First-principles data

CaV2O6 (space group C2/m), Ni on V's site, in the growth that favours it most by r²SCAN with HSE06 band edges => formation energy for EF in the middle of the band gap 3.77 eV
Cu2CdGeTe3S (space group Cm, no. 8), Cd vacancy (V_Cd) by HSE06 hybrid DFT => trap level Et − Ev (-/0) 0.03 eV, trap depth Ec − Et (-/0) 0.73 eV, trap level Et − Ev (2-/-) 0.11 eV, trap depth Ec − Et (2-/-) 0.65 eV
Cd0.5Sr0.5CN2 (space group R-3m), random alloy by HSE06 hybrid DFT => computed Eg 3.95 eV
C-type scandium oxide, Mg-for-Sc substitution complexed with an O vacancy (Mg_Sc–V_O) by HSE06 hybrid DFT => pairing energy for (Mg_Sc–V_O)^• from Mg_Sc′ + V_O^•• (positive if bound) 0.98 eV, pairing energy for (Mg_Sc–V_O)^× from Mg_Sc′ + V_O^• (positive if bound) 0.50 eV, pairing energy for (Mg_Sc–V_O)′ from Mg_Sc′ + V_O^× (positive if bound) 0.06 eV